DFT results

| formula | symmetry | case | method | result | observed |
|---|---|---|---|---|---|
| As1 Co2 Te2 | - | nanosheet, parallel-stacked bilayer, Te on top of Te | rVV10 | work function Φ 4.75 eV | - |
| orthorhombic Lu2 Mn1 Ni2 | Immm | - | GGA-PBEsol | DOS near EF (about ±0.4 eV) 0.927 states/eV per atom; spin polarization near the Fermi level -19.66 %; largest local magnetic moment (spin contribution) 2.977 Bohr magnetons | - |
| Ag2ScAlO4 | P2/c | 2 + 2 superlattice | HISS | electron effective mass m* 0.61 m₀ | - |
| L21 FeCo2Si | - | - | DFT-LDA | net magnetization 1.22 Bohr magnetons per atom | saturation moment per atom 1.49 μB |